Computed values

δ′-dititanium nitride (I4$_{1}$/amd, No. 141), (110) surface plane, thickness t = 7.3 Å
functional: DFT-PBE
E$_{vac}$ − E$_{F}$: 3.3 eV

GePdPtSi (Pmn2$_{1}$, No. 31), (100) surface plane, thickness t = 7.1 Å
functional: DFT-PBEsol
avg. NN distance r$_{NN}$: 2.399 Å
height difference between the highest and lowest nuclei in the film: 5.504 Å
minimum interatomic distance: 2.328 Å

ordered CdSe$_{0.25}$S$_{0.75}$ (P$\bar{4}$3m, No. 215)
functional: DFT-PBEsol
incompressibility: 59 GPa

CoIrNiSi$_{6}$ (Imm2, No. 44), neutral native cobalt interstitial (Co$_\text{i}$), 36-site supercell
functional: DFT-PBE
electronic DOS in a window of about ±0.4 eV centered on the Fermi energy: 0.245 states/eV per atom

Mg$_{5}$O$_{6}$Zn (Cmmm, No. 65), (010) surface plane, thickness t = 19.0 Å
functional: DFT-HSE06
IP: 5.5 eV

AlAsGaIn$_{2}$P$_{3}$ (Amm2, No. 38)
functional: DFT-r2SCAN
average distance from Al to its 4 nearest neighbors: 2.412 Å

BiGe$_{2}$Sb$_{3}$Te$_{8}$ (Cm, No. 8)
functional: r2SCAN+rVV10
computed E$_{gap}$: 0.3 eV

2H-WSSe (P63mc), Sb substituting for Se, 1 in 8
functional: PBE+D3(BJ)
substitutional energy: 2.2 eV

ordered TiSi$_{0.5}$Ge$_{0.5}$ (Pmmm, No. 47), neutral titanium monovacancy (V$_\text{Ti}$) (site 1 of 2), -1.2% biaxial epitaxial strain on (100) (ordered-phase indexing), 32-atom simulation cell
functional: DFT-r2SCAN
electronic DOS in a window of about ±0.4 eV centered on the Fermi energy: 0.605 states/eV per atom

CaO$_{7}$SnTa$_{2}$ (Imma, No. 74)
functional: DFT (LDA)
m$_{h}$* (harmonic average over directions): 0.902 m_0

cesium strontium bromide (Pnma, No. 62), (001) surface plane, thickness t = 16.2 Å
functional: DFT-PBEsol
IP: 6.5 eV

BeCd$_{4}$Se$_{2}$Te$_{3}$ (Cm, No. 8), (010) surface plane, thickness t = 8.7 Å
functional: PET-OMAD-S (machine-learned potential)
surface energy σ: 0.3 J m-2